compound	space group	case	functional	remark	result
NbSSe	-	sheet	DFT-PBEsol	-	cell parameter a 3.360 Å; mean nearest-neighbour (NN) spacing 2.498 Å; vertical height h between the lowest and highest atoms 3.220 Å; shortest bond length from Nb to its first coordination sphere 2.450 Å; longest Nb bond length in the first coordination shell 2.594 Å
cubic ordered Mg₀.₇₅Zn₀.₂₅O	Pm3̄m, no. 221	-	DFT (LDA)	-	computed bandgap energy 2.08 eV
Bi₅SbSeTe₈	-	sheet	HSE06@PBE	-	computed bandgap energy 1.16 eV
rhombohedral AgBiO₂	R3̄m, no. 166	-	DFT-r2SCAN	-	hole eff. mass (directional harmonic avg.) 1.497 mₑ
fergusonite YNbO₄	-	uniaxial strain ε = +2.25% along [001]	vdW-DF	doubtful: this method may have relaxed the cell to another structure than the given one	average electron effective mass 2.09 mₑ
cubic HfRh₃	Pm3̄m, no. 221	-	r²SCAN+rVV10	-	bulk modulus B_0 249 GPa
monoclinic ordered Sn₀.₅Ge₀.₅Si₂N₄	Pm, no. 6	-	GLLB-SC	-	computed bandgap energy 4.66 eV
Ce2SnO6	P-3m1	-	DFT-PBEsol	without LO-TO splitting	highest phonon wavenumber at q = 0 (without LO–TO splitting) 512 cm⁻¹